{"formula": "Au3BiSe4", "sg": "C2/m", "xc": "HSE06", "mean density of states in a window of roughly ±0.2 eV centred on EF [states/eV per atom]": 0.109}
{"formula": "tetragonal GeSi3Ti4Zr4", "sg": "I4mm", "xc": "LDA", "mean density of states in a window of roughly ±0.4 eV centred on EF [states/eV per atom]": 0.845}
{"formula": "monoclinic PbRh10Sn", "sg": "C2/m", "case": "+2% axial strain in the [100] direction", "xc": "r2SCAN", "remark": "without LO-TO splitting", "top zone-centre optical mode [cm-1]": 219}
{"formula": "monoclinic As2In6P3Sb", "sg": "C2/m", "xc": "r2SCAN", "remark": "doubtful: the cell and its end members may not have kept one structure", "alloy formation enthalpy from the C2/m parent compounds In2PSb and In2PAs [meV/atom]": 7.312}